Within PBE0-D3(BJ), the gas-phase reaction Pt(CO)4 → Pt(CO)3 + CO is found to have an initial-state Pt-C bond length for the ligand that is lost of 1.951 Å, a total Mayer-Wiberg bond order to the leaving ligand of 0.67, a relaxed force constant of the bond that breaks of 211 N/m, a net charge on the dissociating ligand in the undissociated reactant from Bader analysis of -0.08 e and an electronic dissociation energy with fragments kept at their geometries in the reactant of 158 kJ/mol.
Within PBE0-D3(BJ), the gas-phase reaction Pt(EtCp)Me3 → Pt(EtCp)Me2 + Me is found to have an initial-state Pt-C bond length for the ligand that is lost of 2.052 Å, a total Mayer-Wiberg bond order to the leaving ligand of 0.71, a relaxed force constant of the bond that breaks of 252 N/m, a net charge on the dissociating ligand in the undissociated reactant from Bader analysis of -0.12 e and an electronic dissociation energy with fragments kept at their geometries in the reactant of 292 kJ/mol.